Simulation summary

compound, symmetry, case, method, remark, result
zinc-blende GaAs, F-43m, "W on Ga's site, neutral, 1 unpaired electron", HSE06 hybrid DFT, "from a small supercell, whose images affect the defect strongly; the force constants are rough", on-site force constant of W along the softest direction 18.5 eV/Å²; intermediate principal value of the onsite force-constant tensor Φii of the tungsten atom 19.7 eV/Å²; on-site force constant of W along the stiffest direction 19.7 eV/Å²
Al3 Zr1, I4/mmm, "free-standing (001) slab, 5.38 nm thick,, D023 structure, 37 atomic layers, both faces Al-terminated and cut 2.14 Å above the next Al/Zr layer, 300 K, current along [010], by projection on atomic spheres", r2SCAN meta-GGA, -, relative contribution of atomic layer 1 from the top (aluminum) to the ballistic conductance 3.8 %; relative contribution of atomic layer 2 from the top (aluminum) to the ballistic conductance 0.7 %; relative contribution of atomic layer 3 from the top (zirconium) to the ballistic conductance 6.8 %; relative contribution of atomic layer 4 from the top (aluminum) to the ballistic conductance 1.6 %; relative contribution of atomic layer 5 from the top (zirconium) to the ballistic conductance 5.8 %; relative contribution of atomic layer 6 from the top (aluminum) to the ballistic conductance 0.7 %
Al(CH3)3_ads → Al(CH3)2_ads + CH3_ads on the Ru(10-15) slab (areal density of preadsorbed CH3 = 7.4 nm⁻²), -, 1.35 nm² cell, optB88-vdW//rev-vdW-DF2, "the same calculation in rev-vdW-DF2 missed its lab check on clean surfaces' barriers; a bond is so stretched that an adsorbate may be little more than its pieces; the layer rearranges into a higher form than its reference, and a lower one may exist; an adsorbed state may be short-lived", transition-state energy relative to the adsorbed reactant 0.12 eV
ordered Hf0.5Zr0.5O2, Pc, "La–La complex (La_Zr–La_Hf), an ordered alloy, in its lowest form at each charge", r2SCAN meta-GGA, not checked against measurements, "lowest principal elastic dipole moment at charge 0 (positive sign: defect expands the lattice) 30.3 eV; P2 (q = 0), elastic dipole tensor eigenvalue with P1 ≤ P2 ≤ P3 (positive for expansion) 40.2 eV; maximum eigenvalue of the elastic dipole tensor Pij for q = 0 (positive = expansive) 47.2 eV"
wurtzite AlN, P63mc, "N–Si complex (N_i–Si_Al), charge +1, Cs symmetry, local vibrational mode: the 2nd highest of 2, mostly of atoms other than the defect's N and Si, in a phonon gap", RPBE at r2SCAN's lattice, "its lab check passed, but had no case like this", harmonic frequency 600 cm-1
a shorted capacitor of wurtzite Al0.86Sc0.14N (0001) between Rh(111) electrodes, -, "8 cation planes thick, ordered alloy with zigzag chains of the rarer cation, fcc Rh strained to fit the film, abrupt single-domain model, at the interface that the polarization points toward", r2SCAN+rVV10, not checked against measurements, number of contacts per unit area between film N and electrode Rh atoms 1.6 per nm²; minimum distance between N in the film and Rh in the electrode 2.40 Å; average N(film)–Rh(electrode) bond length 2.40 Å; number of contacts per unit area between film Al and electrode Rh atoms 23.0 per nm²; minimum distance between Al in the film and Rh in the electrode 2.47 Å; average Al(film)–Rh(electrode) bond length 2.76 Å
4H-SiC(000-1) with all other sites capped by H, -, "reaction Cl* + H* → HCl(g) (recombinative desorption) at two neighbouring top atoms (C-Cl and C-H), 0.98 nm² cell", rev-vdW-DF2//r2SCAN+rVV10, r2SCAN+rVV10 missed its lab check on barriers; its electronic state is in doubt; the saddle may be that of another motion, "ΔE‡_rev, largest rise from a minimum to a saddle 0.05 eV"
aqueous Si–Si bond cleavage in SiH(OH)2-SiH3 (a cluster model of silicon) by H2O with the assistance of NH3, -, "3 further explicit waters, etchant at 1 mol/L, associative path", PBE0-D3(BJ)/SMD//B3LYP-D4, this method missed its lab check; the change with temperature is unreliable, log10 of the Eyring rate constant per bond (s⁻¹) at 80 °C and 1 M etchant 3.9